Formula & Case & Theory & Remark & Result \\
\hline
low-density a-InGaZnO$_4$ model with ρ = 4.75 g·cm⁻³ & Zn atom (bonded to 4 O at 1.90 to 2.03 Å), defect-free, quenched sample 2 & r²SCAN with semicore states & such values missed their lab check; a learned potential made the glass & ⁶⁷Zn quadrupole coupling C_Q (eQV_zz/h) 20.0 MHz \\
methylated amorphous SiO2 (a model of SiOCH), with 2.8 Si-CH3 and 1.4 OH per nm² & bis(diethylamino)silane adsorbed, 1.45 nm² cell, gas at 10 Pa & transition-state theory on HSE06-D3(BJ)//r²SCAN+rVV10 & not checked against measurements; one patch of a glass that a learned potential made; the slab may have a lower form & base-10 logarithm of the equilibrium fractional coverage of the intact adsorbate at 250 °C, without reactions -5.7 \\